Calculated properties

| Compound | Symmetry | Case | Method | Result |
|---|---|---|---|---|
| Mg$_{2}$ZnO$_{3}$ | #164 | biaxially strained by -2% in the (0001) plane | DFT (LDA) | calculated band gap 3.48 eV |
| Ga2PAs | P-4m2 | on the lattice of In2PAs | GFN1-xTB (tight binding) | bulk modulus 28 GPa |